Computed values

Formula	Space group	System	Theory	Remark	Result
CuNiSnSe4	Imma	-	DFT (PBEsol)	-	formation energy from the elements -0.28 eV atom⁻¹
C28H16S2	#14	pressure: 4.5 GPa	PET-OMAD-S+D3(BJ) (machine-learned potential)	without LO-TO splitting	top zone-centre optical mode 3189 cm⁻¹
YAg2Al2	#139	-	r2SCAN meta-GGA	-	formation energy from the elements -0.32 eV atom⁻¹
MgCaSTe	#38	-	MS-B86bl	-	average volume per atom 27.9 Å3/atom
Ge7C	#25	biaxial ε∥ = +3%, (010) plane	optB88-vdW	-	density of electronic states g(E) within roughly 0.2 eV on either side of the Fermi level 0.085 states/eV per atom
VNbWRu3	#99	biaxial ε∥ = +1.6%, (001) plane	r2SCAN meta-GGA	doubtful	distance from ruthenium to the furthest atom in its first coordination sphere 2.964 angstrom
PuPd3C	Pm-3m	-	PET-OMat-S (machine-learned potential)	-	bulk elastic modulus 154 GPa
wurtzite-stannite Cu2ZnSnS4	-	biaxial ε∥ = +1.2%, (010) plane	HSE06 hybrid DFT	-	distance from copper to the furthest atom in its first coordination sphere 2.355 angstrom; ε⊥ (normal to the (010) plane) -0.921 %
TaPt4S7Se3	P3m1	-	rev-vdW-DF2	-	average volume per atom 19.6 Å3/atom
Sc3GaSe3S3	#146	-	r2SCAN meta-GGA	-	formation energy from the elements -1.63 eV atom⁻¹
Be2CuScTe4	#39	-	r2SCAN meta-GGA	-	electron effective mass m* 1.04 m_e
O	#92	pressure: 2 GPa	rVV10+SOC	-	maximum local spin moment 0.812 Bohr magnetons; largest single-atom μ_orb (magnitude) 0.001 Bohr magnetons